DFT results

Compound	System	Method	Remark	Mean F-La ICOHP (added F bonded to 3 La, with at least one of those over 0.6 Å above it) [eV]	Mean F-La bond order ICOBI (added F bonded to 3 La, with at least one of those over 0.6 Å above it)
reconstructed fluorinated h-La2O3(0001) with F, after adsorption of 3.3 HF per nm²	A = 1.20 nm² per surface cell	r2SCAN+rVV10	a rebuilt layer, which a real surface needn't reach; from a provisional projection	-2.86	0.31